Computed values

With r2SCAN+D3(BJ), we obtain for AlB7N8 (Cm) an electron effective mass of 1.47 m₀.